First-principles data

Crystal	Symmetry	System	Theory	Remark	Result
Zr₃TiO₈	Fmm2, no. 42	spin-unpolarized	HSE06	-	calculated least direct gap 5.22 eV; density 5.67 g/cm³
La₂Al₂Sn₃	C2/m, no. 12	-	r2SCAN	-	volume 28.1 Å³ per atom
W₁₈O₄₉	P2/m, no. 10	-	r²SCAN+U	-	magnetic moment 0.00 μB per atom
CuAu-I GaAlAs₂	-	carriers: both	PBEsol, with HSE06's band energies	-	momentum relaxation time of holes 76 fs; size of the Seebeck coefficient with 10¹⁸ holes per cm³, by that model 410 μV/K; acoustic phonons' share of the holes' resistance, to the nearest 5% 20 %; holes' density-of-states mass on HSE06's bands 0.59 mₑ; ambipolar mobility 451 cm²/(V s)
zinc-blende CdSe	F4̄3m, no. 216	-	PBEsol with ACBN0's U's	-	mean U of the most electronegative anion's p shell by ACBN0 4.5 eV
HfVSi	P4/nmm, no. 129	-	r²SCAN, for the best-conducting or the mean polarisation	above a zero of ε1 at 0.88 eV that is too damped to count	energy of the lowest plasmon for the best-conducting or the mean polarisation 18.54 eV
CsLaZnTe₃	Cmcm, no. 63	-	Boltzmann equation in r²SCAN	-	share of the lattice thermal conductivity that is tunnelling between modes at 300 K by the Boltzmann equation in r2SCAN 12.87 %; ratio of the best direction's lattice thermal conductivity to the worst's at 300 K by the Boltzmann equation in r2SCAN 4.31; lattice thermal conductivity in its worst direction at 300 K by the Boltzmann equation in r2SCAN 0.27 W/(m K); mean width of the phonons, as a share of their frequency, at 300 K by the Boltzmann equation in r2SCAN 3.94 %; mean lattice thermal conductivity in r2SCAN at 300 K 0.70 W/(m K)
ScAl₇N₈	Cm, no. 8	-	G0W0 from r²SCAN	-	hole mass by G0W0, in the heaviest direction 6.68 mₑ